- amorphous TiO2 surface with an OH density of 4.1 nm⁻², TiCl4 adsorbed, supercell area of 1.46 nm²: r²SCAN+rVV10 (remark: one patch of a glass that a learned potential made; the adsorbed molecule has a nearly broken bond) shortest adsorbate–surface Ti–O distance (Ti of the adsorbate, O of the surface) 2.02 Å, shortest adsorbate–surface Cl–Ti distance (Cl of the adsorbate, Ti of the surface) 2.48 Å, maximum fractional increase in the molecule's Ti-Cl bond length upon adsorption 22 %, sum of the Bader net atomic charges over the adsorbed molecule -0.09 e